Relaxed structures from a DFT study of interstitial O at the Si core of the basal 30° Shockley partial in SiC (P63mc)

They can include metastable forms and reference structures, such as a clean host or a free molecule. Learned potentials proposed many of the starting structures, and made any amorphous part.

The defect in the dipole's cell (C448OSi448), relaxed in r2SCAN:
897
Lattice="19.1785 -20.1684 -0.681 18.2296 20.1684 0.7312 0 0 12.3107" pbc="T T T"
Si 11.868 0.265 0.047
Si 20.816 -2.199 0.134
C 15.393 -0.33 0.088
C 17.27 -17.957 0.192
Si 20.836 -17.332 0.196
C 20.888 -15.442 0.249
C 20.895 -5.353 0.243
Si 19.104 -4.728 0.23
C 19.05 -2.833 0.159
C 24.425 -2.807 0.182
Si 15.49 -2.219 0.194
Si 26.199 -2.137 0.167
C 15.553 -15.435 0.286
Si 19.115 -14.808 0.26
C 19.142 -12.913 0.291
C 24.502 -12.926 0.315
Si 15.585 -12.289 0.325
Si 20.926 -12.289 0.292
C 15.592 -10.404 0.325
C 20.932 -10.398 0.303
Si 17.369 -9.772 0.303
Si 22.714 -9.762 0.324
C 17.361 -7.879 0.285
C 22.705 -7.862 0.318
Si 15.582 -7.261 0.299
Si 20.918 -7.244 0.285
C 15.561 -5.376 0.272
Si 13.781 -4.756 0.312
Si 24.47 -4.698 0.279
C 13.741 -2.863 0.276
Si 10.249 -2.318 0.337
C 13.806 -12.906 0.364
C 10.256 -10.393 0.427
C 26.288 -10.403 0.385
Si 12.036 -9.776 0.376
C 12.032 -7.893 0.357
Si 10.253 -7.286 0.417
Si 26.285 -7.21 0.394
C 10.249 -5.414 0.422
C 26.28 -5.297 0.36
Si 28.071 -9.767 0.452
C 28.067 -7.855 0.478
Si 8.479 -4.785 0.496
Si 29.892 -4.693 0.547
C 8.486 -2.907 0.535
C 31.671 -5.347 0.598
C 29.932 -2.788 0.608
Si 8.667 0.248 0.592
C 3.22 -2.845 0.666
Si 4.999 -2.222 0.65
Si 31.748 -2.188 0.692
C 5.074 -0.327 0.749
C 31.852 -0.294 0.838
Si 3.326 0.313 0.777
Si 35.423 0.321 0.837
Si 30.096 0.345 0.926
C 3.426 2.203 0.874
Si 7.051 2.788 0.938
C 8.848 2.115 0.989
C 30.192 2.233 1.027
Si 33.739 2.845 0.962
C 7.09 4.685 0.996
Si 5.304 5.339 0.965
Si 7.112 7.861 1.041
Si 28.459 2.914 1.142
Si 10.698 5.297 1.122
Si 32.017 5.372 1.069
C 10.69 7.212 1.124
O 27.522 0.455 1.173
C 28.477 4.789 1.162
Si 26.705 5.409 1.239
C 26.708 7.29 1.231
Si 12.472 7.853 1.206
Si 28.485 7.902 1.172
C 12.464 9.754 1.217
Si 24.926 10.398 1.227
C 24.929 12.28 1.223
Si 12.471 12.925 1.249
C 25.026 2.251 1.309
C 12.497 4.684 1.259
C 23.187 4.748 1.321
Si 16.077 5.349 1.328
Si 21.407 5.369 1.342
C 16.052 7.246 1.284
C 21.385 7.262 1.309
Si 17.828 7.875 1.304
Si 23.154 7.895 1.284
C 17.818 9.765 1.292
C 23.15 9.775 1.265
Si 14.248 10.39 1.262
Si 19.597 10.398 1.292
C 14.252 12.292 1.283
C 19.604 12.292 1.3
Si 17.828 12.915 1.308
Si 23.159 12.908 1.27
C 17.853 14.804 1.34
C 23.174 14.791 1.301
Si 16.082 15.438 1.339
Si 21.41 15.431 1.337
Si 25.148 0.351 1.408
C 14.339 2.19 1.422
C 19.706 2.215 1.427
Si 12.523 2.786 1.354
Si 17.918 2.837 1.426
Si 23.239 2.857 1.369
C 17.865 4.726 1.358
C 16.133 17.333 1.401
Si 17.923 17.964 1.417
C 23.382 -0.292 1.524
Si 19.807 0.32 1.535
C 18.004 19.859 1.495
C 18.058 -0.321 1.575
Si 14.451 0.298 1.6
C 19.933 -17.959 1.72
Si 18.168 -17.328 1.739
C 16.392 -2.846 1.732
C 21.732 -2.82 1.695
Si 18.149 -2.21 1.686
Si 23.506 -2.178 1.688
C 12.662 -0.352 1.694
C 18.216 -15.439 1.793
Si 16.447 -14.805 1.823
Si 21.794 -14.814 1.798
C 21.819 -12.916 1.829
Si 18.252 -12.289 1.835
C 18.26 -10.402 1.84
Si 20.039 -9.768 1.839
C 14.694 -7.881 1.847
C 20.03 -7.872 1.825
Si 18.247 -7.252 1.817
C 18.224 -5.364 1.781
C 23.58 -5.338 1.82
Si 16.441 -4.739 1.793
Si 21.782 -4.717 1.775
C 27.196 -2.706 1.82
Si 12.827 -2.234 1.808
C 16.472 -12.913 1.854
Si 12.923 -12.278 1.912
Si 23.607 -12.293 1.851
C 12.927 -10.399 1.906
C 23.61 -10.396 1.869
Si 14.702 -9.772 1.867
Si 25.394 -9.759 1.914
C 25.387 -7.848 1.921
Si 12.913 -7.266 1.883
Si 23.596 -7.232 1.862
C 12.894 -5.38 1.867
Si 11.113 -4.758 1.944
Si 27.188 -4.645 1.906
Si 9.364 -9.775 1.974
C 9.362 -7.899 1.962
Si 7.589 -7.277 2.022
Si 28.964 -7.221 2.035
C 7.598 -5.401 2.045
C 11.066 -2.832 1.951
C 28.974 -5.314 2.054
Si 5.838 -4.75 2.105
Si 7.665 -2.259 2.117
Si 32.581 -4.722 2.161
C 5.876 -2.856 2.163
C 32.632 -2.824 2.228
Si 2.349 -2.209 2.216
Si 29.05 -2.151 2.168
C 7.827 -0.367 2.195
Si 34.432 -2.201 2.266
C 2.421 -0.314 2.293
Si 0.669 0.319 2.316
Si 6.026 0.287 2.277
C 34.521 -0.305 2.362
Si 32.761 0.329 2.4
C 6.126 2.175 2.445
Si 4.345 2.82 2.43
C 29.322 -0.302 2.547
C 32.844 2.219 2.495
C 4.395 4.713 2.488
Si 9.78 2.727 2.62
Si 31.09 2.859 2.568
C 9.791 4.646 2.626
C 31.124 4.748 2.613
Si 8.001 5.31 2.56
C 8.008 7.222 2.585
Si 27.664 0.532 2.734
Si 29.366 5.409 2.689
C 29.375 7.289 2.699
Si 9.793 7.85 2.653
C 9.787 9.756 2.68
Si 11.569 10.393 2.746
C 27.626 2.38 2.785
Si 25.852 2.911 2.843
C 25.827 4.786 2.802
Si 13.395 5.329 2.799
Si 24.055 5.394 2.845
C 13.375 7.231 2.76
C 18.721 7.254 2.85
C 24.043 7.28 2.821
Si 15.154 7.866 2.81
Si 20.494 7.883 2.845
Si 25.818 7.901 2.776
C 15.144 9.759 2.807
C 20.486 9.77 2.829
C 25.815 9.775 2.758
Si 16.925 10.394 2.829
Si 22.262 10.402 2.809
C 11.569 12.301 2.773
C 16.932 12.291 2.842
C 22.268 12.29 2.811
Si 15.153 12.915 2.831
Si 20.496 12.914 2.839
C 11.606 2.136 2.896
C 22.362 2.229 2.927
Si 15.238 2.824 2.949
Si 20.58 2.846 2.95
C 15.191 4.713 2.867
C 20.528 4.735 2.892
Si 18.746 5.36 2.889
C 15.178 14.808 2.863
C 20.517 14.801 2.87
Si 18.75 15.435 2.888
C 18.796 17.329 2.946
Si 22.458 0.334 3.04
C 17.036 2.206 2.974
C 15.402 -0.334 3.131
C 20.705 -0.311 3.089
C 26.026 -0.264 3.091
Si 17.148 0.31 3.088
C 19.049 -2.833 3.239
Si 20.815 -2.198 3.212
C 17.272 -17.956 3.268
Si 20.838 -17.333 3.271
C 20.889 -15.442 3.326
Si 19.115 -14.809 3.337
C 15.562 -5.376 3.346
C 20.895 -5.354 3.321
Si 19.104 -4.728 3.308
C 13.742 -2.867 3.333
C 24.44 -2.794 3.265
Si 15.49 -2.222 3.258
Si 26.226 -2.13 3.302
Si 11.79 0.255 3.295
C 15.554 -15.433 3.362
C 13.807 -12.902 3.44
C 19.142 -12.913 3.368
C 24.5 -12.923 3.392
Si 15.586 -12.287 3.4
Si 20.926 -12.289 3.369
C 15.593 -10.403 3.4
C 20.932 -10.398 3.38
Si 17.369 -9.772 3.379
Si 22.714 -9.764 3.402
C 12.033 -7.892 3.433
C 17.362 -7.879 3.361
C 22.705 -7.863 3.396
Si 15.583 -7.261 3.376
Si 20.918 -7.244 3.362
C 26.281 -5.298 3.437
Si 13.782 -4.758 3.384
Si 24.475 -4.693 3.357
C 10.257 -10.39 3.504
C 26.288 -10.403 3.463
Si 12.037 -9.774 3.451
Si 28.071 -9.768 3.529
Si 10.253 -7.287 3.485
Si 26.285 -7.21 3.469
C 10.248 -5.416 3.492
C 28.067 -7.855 3.555
Si 8.476 -4.791 3.584
Si 29.896 -4.705 3.631
C 8.474 -2.917 3.646
Si 10.228 -2.316 3.598
C 31.675 -5.354 3.677
C 3.221 -2.844 3.737
C 29.943 -2.816 3.703
Si 5 -2.221 3.719
Si 31.756 -2.191 3.78
C 5.084 -0.327 3.792
Si 3.331 0.312 3.834
Si 8.593 0.263 3.841
Si 35.426 0.321 3.915
C 3.429 2.202 3.948
C 31.902 -0.297 3.952
Si 30.167 0.353 4.042
Si 7.036 2.803 4.023
Si 33.743 2.847 4.038
Si 5.3 5.344 4.043
C 8.812 2.139 4.086
C 30.221 2.248 4.126
C 7.082 4.696 4.076
Si 32.02 5.377 4.145
Si 7.111 7.861 4.119
C 10.217 -0.507 4.16
Si 10.699 5.297 4.197
C 10.69 7.212 4.2
Si 28.488 7.906 4.249
Si 28.495 2.964 4.266
C 12.502 4.688 4.33
C 28.496 4.825 4.257
Si 26.713 5.418 4.321
C 26.71 7.296 4.309
Si 12.473 7.852 4.283
C 12.465 9.753 4.294
C 23.15 9.776 4.343
Si 14.249 10.389 4.339
Si 24.927 10.399 4.304
C 24.929 12.281 4.299
Si 12.473 12.921 4.327
Si 23.159 12.909 4.345
C 24.985 2.257 4.403
Si 12.536 2.796 4.425
Si 23.217 2.867 4.45
C 17.864 4.725 4.436
C 23.18 4.754 4.4
Si 16.075 5.348 4.405
Si 21.403 5.373 4.419
C 16.052 7.245 4.361
C 21.383 7.265 4.387
Si 17.827 7.875 4.382
Si 23.154 7.896 4.361
C 17.818 9.765 4.37
Si 19.597 10.398 4.37
C 14.254 12.29 4.36
C 19.604 12.292 4.377
Si 17.828 12.914 4.386
C 17.854 14.804 4.418
C 23.175 14.792 4.373
Si 16.082 15.438 4.417
Si 21.411 15.431 4.412
Si 25.071 0.362 4.541
C 14.356 2.191 4.494
C 19.703 2.215 4.504
Si 17.914 2.835 4.504
C 16.135 17.334 4.477
Si 17.925 17.964 4.495
C 23.337 -0.295 4.601
Si 19.796 0.32 4.611
C 18.006 19.859 4.573
C 18.04 -0.32 4.653
Si 14.535 0.297 4.661
C 19.937 -17.96 4.797
Si 18.172 -17.329 4.816
C 16.381 -2.842 4.811
C 21.727 -2.823 4.772
Si 18.141 -2.209 4.764
Si 23.497 -2.179 4.765
C 12.846 -0.367 4.75
C 18.218 -15.439 4.871
Si 16.449 -14.804 4.901
Si 21.79 -14.811 4.876
C 16.472 -12.911 4.932
C 21.818 -12.913 4.907
Si 18.253 -12.289 4.912
Si 23.606 -12.294 4.93
C 18.26 -10.401 4.918
C 23.61 -10.396 4.948
Si 14.709 -9.775 4.944
Si 20.039 -9.768 4.916
C 14.706 -7.892 4.924
C 20.029 -7.872 4.903
Si 18.246 -7.252 4.894
Si 23.597 -7.231 4.938
C 12.927 -5.418 4.944
C 18.221 -5.364 4.858
C 23.58 -5.336 4.896
Si 16.435 -4.737 4.871
Si 21.781 -4.718 4.853
C 27.198 -2.737 4.907
Si 12.872 -2.261 4.881
Si 12.928 -12.269 4.991
C 12.931 -10.393 4.984
Si 25.394 -9.76 4.992
C 9.365 -7.89 5.04
C 25.388 -7.847 4.998
Si 12.93 -7.285 4.961
Si 11.153 -4.837 5.018
Si 27.188 -4.662 4.987
C 11.166 -3.008 5.02
Si 9.366 -9.77 5.052
Si 7.588 -7.278 5.101
Si 28.965 -7.228 5.113
C 7.59 -5.405 5.125
C 28.973 -5.327 5.133
Si 5.829 -4.756 5.183
Si 32.586 -4.726 5.238
C 5.843 -2.87 5.243
Si 7.602 -2.251 5.199
Si 29.026 -2.153 5.225
C 32.644 -2.831 5.307
Si 2.356 -2.209 5.293
Si 34.44 -2.202 5.345
C 7.614 -0.358 5.296
C 2.441 -0.313 5.369
C 34.546 -0.307 5.447
Si 0.679 0.318 5.393
Si 5.929 0.303 5.369
C 29.168 -0.261 5.519
Si 32.8 0.332 5.481
C 6.101 2.189 5.525
Si 4.334 2.832 5.51
C 32.862 2.223 5.578
Si 31.113 2.872 5.647
C 4.389 4.721 5.566
Si 8.003 5.311 5.636
Si 9.8 2.74 5.687
C 9.797 4.653 5.702
C 31.135 4.759 5.695
C 8.008 7.222 5.663
Si 9.793 7.849 5.731
C 27.592 2.381 5.79
Si 29.382 5.436 5.769
C 13.373 7.229 5.839
C 29.382 7.308 5.78
C 9.787 9.755 5.758
C 25.816 9.78 5.835
Si 11.57 10.391 5.824
C 10.244 -0.515 5.899
Si 25.834 2.932 5.903
C 15.188 4.713 5.948
C 25.822 4.801 5.878
Si 13.392 5.326 5.88
Si 24.05 5.402 5.922
C 18.721 7.255 5.927
C 24.042 7.285 5.898
Si 15.153 7.865 5.888
Si 20.493 7.885 5.923
Si 25.818 7.906 5.853
C 15.144 9.758 5.884
C 20.486 9.771 5.907
Si 16.926 10.393 5.906
Si 22.263 10.403 5.887
C 11.57 12.299 5.851
C 16.933 12.29 5.92
C 22.269 12.292 5.888
Si 15.154 12.913 5.909
Si 20.496 12.915 5.917
C 15.182 14.805 5.941
C 20.519 14.802 5.948
C 11.637 2.154 5.956
C 22.351 2.23 6.008
Si 15.234 2.823 6.03
Si 20.572 2.848 6.029
C 20.526 4.736 5.97
Si 18.744 5.361 5.967
Si 18.751 15.436 5.966
C 18.8 17.331 6.023
C 25.945 -0.283 6.066
Si 22.439 0.335 6.118
Si 27.59 0.559 6.143
C 17.032 2.206 6.055
C 15.391 -0.33 6.241
C 20.694 -0.312 6.168
Si 11.868 0.265 6.202
Si 17.14 0.311 6.184
C 17.279 -17.956 6.349
C 19.047 -2.835 6.315
C 24.429 -2.8 6.343
Si 15.489 -2.219 6.348
Si 20.811 -2.2 6.289
Si 20.837 -17.332 6.351
C 15.559 -15.431 6.442
C 20.888 -15.442 6.405
Si 19.115 -14.808 6.416
C 19.141 -12.913 6.446
Si 20.926 -12.289 6.447
C 17.362 -7.879 6.44
Si 20.917 -7.244 6.44
C 15.561 -5.375 6.427
C 20.894 -5.354 6.399
Si 19.103 -4.729 6.385
Si 24.471 -4.697 6.435
C 13.74 -2.863 6.431
Si 26.207 -2.138 6.36
C 13.81 -12.898 6.52
C 24.502 -12.927 6.47
Si 15.588 -12.285 6.481
C 15.594 -10.402 6.481
C 20.932 -10.398 6.458
C 26.287 -10.404 6.54
Si 12.038 -9.772 6.531
Si 17.37 -9.771 6.458
Si 22.714 -9.763 6.48
C 12.033 -7.891 6.512
C 22.705 -7.861 6.474
Si 15.583 -7.26 6.454
Si 26.284 -7.213 6.549
C 26.279 -5.302 6.517
Si 13.781 -4.756 6.467
Si 10.249 -2.318 6.492
C 10.257 -10.386 6.582
Si 28.07 -9.769 6.607
C 28.066 -7.858 6.633
Si 10.253 -7.285 6.573
C 10.249 -5.413 6.577
Si 8.479 -4.785 6.651
Si 29.896 -4.702 6.699
C 8.486 -2.906 6.691
Si 8.667 0.248 6.747
C 31.675 -5.352 6.753
C 3.22 -2.845 6.822
C 29.944 -2.803 6.759
Si 4.998 -2.222 6.806
Si 31.759 -2.193 6.846
C 5.074 -0.327 6.904
Si 3.326 0.312 6.933
C 31.888 -0.296 6.991
Si 35.435 0.321 6.995
C 3.426 2.203 7.029
Si 30.15 0.35 7.063
C 8.848 2.115 7.145
Si 7.051 2.788 7.094
Si 33.751 2.849 7.118
Si 5.303 5.338 7.12
C 30.21 2.249 7.181
C 7.09 4.685 7.152
Si 32.026 5.382 7.225
Si 7.112 7.86 7.196
Si 28.487 2.981 7.298
C 28.496 4.836 7.318
Si 10.698 5.297 7.278
C 10.69 7.212 7.28
Si 28.49 7.912 7.327
C 12.497 4.684 7.414
Si 26.713 5.425 7.395
C 16.052 7.246 7.439
C 26.711 7.301 7.386
Si 12.472 7.853 7.362
Si 23.153 7.897 7.439
C 12.465 9.753 7.372
C 17.818 9.765 7.448
C 23.149 9.777 7.421
Si 14.249 10.389 7.417
Si 19.597 10.399 7.447
Si 24.926 10.4 7.383
C 14.254 12.29 7.438
C 24.929 12.281 7.378
Si 12.473 12.921 7.404
Si 23.159 12.908 7.425
C 24.991 2.255 7.469
Si 12.524 2.786 7.509
Si 23.215 2.866 7.525
C 17.863 4.727 7.513
C 23.18 4.754 7.476
Si 16.075 5.35 7.483
Si 21.402 5.374 7.497
C 21.383 7.265 7.464
Si 17.827 7.876 7.459
C 19.604 12.292 7.455
Si 17.829 12.914 7.464
C 17.855 14.804 7.495
C 23.174 14.791 7.456
Si 16.084 15.437 7.495
Si 21.41 15.431 7.493
Si 25.064 0.357 7.592
C 14.34 2.19 7.577
C 19.697 2.216 7.581
Si 17.912 2.838 7.581
C 16.138 17.332 7.557
Si 17.927 17.963 7.573
C 18.047 -0.323 7.728
C 23.332 -0.295 7.681
Si 19.79 0.32 7.687
C 18.013 19.858 7.652
Si 18.144 -2.211 7.841
Si 23.496 -2.18 7.845
C 12.662 -0.352 7.85
Si 14.45 0.298 7.755
C 19.934 -17.959 7.877
Si 18.171 -17.328 7.897
C 18.223 -5.365 7.936
Si 16.439 -4.739 7.948
Si 21.779 -4.718 7.931
C 16.389 -2.847 7.887
C 21.725 -2.822 7.851
C 18.218 -15.439 7.95
Si 16.45 -14.804 7.981
Si 21.793 -14.815 7.953
C 16.472 -12.912 8.011
C 21.819 -12.916 7.984
Si 18.253 -12.289 7.991
Si 23.606 -12.294 8.006
C 18.26 -10.401 7.996
C 23.609 -10.397 8.025
Si 14.704 -9.769 8.022
Si 20.039 -9.768 7.994
C 14.695 -7.879 8.002
C 20.03 -7.872 7.98
Si 12.913 -7.265 8.039
Si 18.247 -7.253 7.972
Si 23.596 -7.231 8.017
C 12.894 -5.379 8.023
C 23.58 -5.334 7.976
C 27.207 -2.722 7.973
Si 12.827 -2.234 7.963
Si 12.928 -12.27 8.069
C 12.93 -10.394 8.062
Si 9.364 -9.773 8.131
Si 25.393 -9.761 8.07
C 9.362 -7.898 8.118
C 25.386 -7.849 8.076
Si 11.113 -4.758 8.099
Si 27.191 -4.656 8.061
C 11.066 -2.832 8.106
Si 7.589 -7.276 8.178
Si 28.965 -7.226 8.189
C 7.598 -5.401 8.201
C 28.976 -5.321 8.206
Si 5.838 -4.75 8.261
Si 32.584 -4.724 8.315
C 5.876 -2.856 8.319
Si 7.665 -2.259 8.273
Si 29.055 -2.162 8.295
C 32.638 -2.827 8.382
Si 2.349 -2.209 8.372
Si 34.437 -2.202 8.421
C 7.827 -0.367 8.351
Si 6.026 0.287 8.433
C 2.423 -0.314 8.45
C 34.533 -0.306 8.518
Si 0.671 0.319 8.474
Si 27.638 0.555 8.498
C 29.28 -0.292 8.595
Si 32.779 0.331 8.552
C 6.126 2.175 8.6
C 32.855 2.222 8.649
Si 4.345 2.82 8.586
C 4.395 4.713 8.643
Si 31.105 2.869 8.717
Si 8.001 5.31 8.715
C 8.008 7.222 8.741
C 27.62 2.377 8.848
Si 9.781 2.727 8.775
C 9.791 4.646 8.781
C 31.132 4.757 8.767
Si 29.379 5.434 8.844
Si 9.793 7.849 8.809
C 9.787 9.755 8.836
C 13.375 7.231 8.916
C 29.381 7.306 8.856
Si 25.818 7.905 8.931
C 25.815 9.779 8.914
Si 11.569 10.391 8.901
C 11.57 12.299 8.928
Si 25.846 2.922 8.973
C 15.19 4.714 9.023
C 20.523 4.738 9.047
C 25.828 4.794 8.95
Si 13.395 5.329 8.955
Si 18.743 5.362 9.045
Si 24.053 5.398 8.998
C 18.72 7.256 9.005
C 24.043 7.283 8.975
Si 15.154 7.866 8.966
Si 20.492 7.885 9.001
C 15.144 9.759 8.962
C 20.486 9.771 8.985
Si 16.926 10.394 8.984
Si 22.262 10.402 8.965
C 16.933 12.29 8.998
C 22.268 12.29 8.966
Si 15.154 12.914 8.986
Si 20.496 12.914 8.995
C 15.18 14.806 9.018
C 20.517 14.801 9.026
Si 18.75 15.435 9.044
C 26.049 -0.244 9.131
C 11.607 2.136 9.052
C 17.035 2.206 9.131
C 22.343 2.232 9.08
Si 15.238 2.824 9.106
Si 20.568 2.849 9.105
C 18.797 17.329 9.103
C 20.676 -0.313 9.239
Si 17.145 0.31 9.244
Si 22.413 0.337 9.189
C 15.4 -0.334 9.287
C 17.272 -17.957 9.426
Si 20.838 -17.333 9.428
C 19.044 -2.835 9.394
C 24.446 -2.785 9.417
Si 15.489 -2.223 9.414
Si 20.806 -2.2 9.367
Si 26.234 -2.118 9.435
C 15.554 -15.434 9.519
C 20.889 -15.442 9.483
Si 19.115 -14.809 9.494
C 19.142 -12.913 9.524
C 24.5 -12.923 9.547
Si 20.926 -12.289 9.525
C 20.932 -10.398 9.536
Si 17.369 -9.772 9.535
C 17.362 -7.879 9.516
Si 15.582 -7.261 9.532
Si 20.917 -7.245 9.518
C 15.562 -5.376 9.502
C 20.893 -5.355 9.477
Si 13.782 -4.758 9.54
Si 19.101 -4.73 9.464
Si 24.478 -4.69 9.512
C 13.741 -2.867 9.488
Si 11.791 0.255 9.451
C 13.807 -12.903 9.598
Si 15.586 -12.288 9.557
C 15.593 -10.403 9.556
C 26.288 -10.403 9.618
Si 12.037 -9.774 9.608
Si 22.714 -9.764 9.557
C 12.033 -7.892 9.589
C 22.704 -7.863 9.551
Si 10.253 -7.287 9.641
Si 26.284 -7.213 9.624
C 10.248 -5.416 9.647
C 26.281 -5.302 9.59
C 10.257 -10.39 9.661
Si 28.071 -9.768 9.684
C 28.067 -7.855 9.71
Si 8.476 -4.791 9.74
C 31.675 -5.353 9.83
Si 29.896 -4.705 9.779
C 8.474 -2.917 9.802
C 29.943 -2.811 9.84
Si 10.228 -2.316 9.753
C 3.221 -2.845 9.893
Si 5 -2.221 9.875
Si 31.755 -2.19 9.926
C 5.084 -0.327 9.948
Si 3.331 0.312 9.991
Si 8.594 0.263 9.997
C 31.883 -0.295 10.076
Si 35.424 0.321 10.074
Si 30.139 0.353 10.125
C 3.429 2.202 10.104
C 8.812 2.139 10.241
Si 7.037 2.803 10.179
Si 33.742 2.846 10.196
C 7.082 4.695 10.231
Si 5.3 5.343 10.199
C 10.217 -0.507 10.315
C 30.215 2.246 10.251
Si 28.491 2.962 10.35
Si 32.019 5.375 10.304
Si 7.111 7.861 10.274
C 28.494 4.824 10.386
Si 10.7 5.297 10.352
C 10.69 7.212 10.356
Si 12.473 7.852 10.439
Si 28.488 7.906 10.407
C 12.465 9.753 10.45
C 24.978 2.26 10.526
C 12.503 4.688 10.485
Si 26.713 5.419 10.469
C 16.051 7.245 10.517
C 21.383 7.266 10.541
C 26.71 7.297 10.463
Si 17.827 7.876 10.538
Si 23.153 7.897 10.516
C 17.818 9.765 10.526
C 23.15 9.776 10.498
Si 14.249 10.389 10.495
Si 19.597 10.398 10.526
Si 24.926 10.4 10.46
C 14.254 12.29 10.515
C 19.604 12.292 10.533
C 24.929 12.281 10.455
Si 12.473 12.921 10.482
Si 17.828 12.914 10.542
Si 23.159 12.909 10.501
C 23.175 14.792 10.529
Si 25.037 0.362 10.599
Si 12.537 2.796 10.581
Si 23.213 2.869 10.594
C 17.863 4.725 10.592
C 23.178 4.756 10.551
Si 16.075 5.348 10.561
Si 21.402 5.374 10.573
C 17.853 14.804 10.573
Si 16.082 15.438 10.573
Si 21.411 15.431 10.568
C 16.134 17.333 10.635
C 23.309 -0.293 10.717
C 14.356 2.191 10.65
C 19.702 2.215 10.663
Si 17.914 2.835 10.661
Si 17.924 17.963 10.652
C 18.005 19.859 10.732
C 18.038 -0.32 10.812
Si 14.535 0.297 10.818
Si 19.793 0.32 10.77
C 21.726 -2.823 10.923
Si 18.141 -2.209 10.92
Si 23.495 -2.174 10.914
C 12.846 -0.367 10.907
C 19.935 -17.96 10.954
Si 18.169 -17.329 10.973
C 18.217 -15.439 11.027
Si 21.791 -14.811 11.032
C 18.221 -5.364 11.015
C 23.58 -5.336 11.049
Si 16.435 -4.738 11.027
Si 21.781 -4.718 11.007
C 16.381 -2.843 10.967
C 27.206 -2.744 11.043
Si 12.873 -2.261 11.037
Si 16.447 -14.805 11.058
C 16.471 -12.912 11.088
C 21.818 -12.913 11.062
Si 12.923 -12.277 11.147
Si 18.252 -12.289 11.068
Si 23.606 -12.293 11.085
C 12.928 -10.398 11.14
C 18.259 -10.401 11.073
C 23.61 -10.396 11.103
Si 14.707 -9.778 11.1
Si 20.038 -9.768 11.072
Si 25.394 -9.759 11.148
C 14.705 -7.894 11.08
C 20.029 -7.872 11.058
Si 12.93 -7.286 11.117
Si 18.245 -7.253 11.05
Si 23.597 -7.231 11.093
C 12.927 -5.419 11.1
Si 27.19 -4.663 11.136
Si 9.365 -9.771 11.208
C 9.365 -7.891 11.196
C 25.388 -7.847 11.154
Si 11.153 -4.838 11.173
C 11.167 -3.008 11.176
Si 7.588 -7.278 11.257
Si 28.966 -7.226 11.268
C 7.59 -5.406 11.281
C 28.976 -5.322 11.286
Si 5.829 -4.756 11.339
Si 32.582 -4.723 11.393
C 5.844 -2.87 11.399
Si 7.602 -2.251 11.354
Si 2.356 -2.209 11.449
Si 29.03 -2.158 11.36
C 32.635 -2.827 11.461
Si 34.433 -2.201 11.5
C 7.615 -0.358 11.451
C 2.44 -0.313 11.526
Si 0.677 0.318 11.55
Si 5.929 0.303 11.524
C 29.187 -0.273 11.592
C 34.524 -0.306 11.599
Si 32.768 0.33 11.63
C 6.102 2.189 11.681
C 32.847 2.219 11.73
Si 4.335 2.832 11.666
C 4.389 4.721 11.721
Si 9.8 2.74 11.843
Si 31.092 2.858 11.796
C 31.125 4.747 11.848
Si 8.003 5.311 11.792
C 8.008 7.222 11.818
Si 27.553 0.529 11.912
C 27.595 2.38 11.855
C 9.797 4.653 11.858
Si 29.368 5.411 11.922
C 29.376 7.29 11.936
Si 9.793 7.849 11.886
C 9.787 9.755 11.913
Si 25.838 2.923 12.03
C 25.821 4.795 12.024
Si 13.393 5.326 12.036
C 13.374 7.229 11.995
Si 15.153 7.865 12.044
Si 25.818 7.902 12.009
C 15.143 9.758 12.04
C 25.816 9.778 11.991
Si 11.57 10.392 11.979
Si 22.263 10.402 12.042
C 11.57 12.3 12.006
C 22.269 12.291 12.044
C 10.244 -0.515 12.055
C 25.879 -0.325 12.063
C 11.637 2.154 12.111
C 15.189 4.713 12.104
C 20.529 4.735 12.125
Si 18.746 5.36 12.122
Si 24.051 5.398 12.075
C 18.722 7.255 12.083
C 24.042 7.283 12.053
Si 20.494 7.884 12.079
C 20.486 9.77 12.063
Si 16.925 10.394 12.062
C 16.932 12.29 12.076
Si 15.153 12.915 12.064
Si 20.496 12.915 12.072
C 15.179 14.807 12.096
C 20.519 14.802 12.103
Si 18.751 15.436 12.121
C 17.034 2.206 12.213
C 22.364 2.229 12.162
Si 15.235 2.823 12.186
Si 20.58 2.846 12.185
C 18.8 17.331 12.18
C 20.708 -0.311 12.324
Si 17.143 0.311 12.343
Si 22.461 0.335 12.271
